Calculated properties

Task: estimate the PBEsol result for a neutral native Ga interstitial (Ga_{i}) in In4Ga2N5As [P1] (24-atom cell, from the pure elements) (remark: doubtful: a label or description may not fit the structure that was computed).
Answer: formation energy 2.63 eV

Q: What does HSE06 give for Ge substituting for Sn (site 3 of 3) in Ca2Ag3AlSn4 [C222] (1 in 12)?
A: The substitution energy is -0.02 eV.

Q: What does PBEsol give for La12Sc6CoPt11 [Amm2]?
A: The density of states within about 0.4 eV of the Fermi level is 1.004 states/eV per atom.

Q: What does PBEsol give for a (100)-oriented YGe3 surface [Cmcm] (4.0 Å film)?
A: The calculated band gap is 0.00 eV.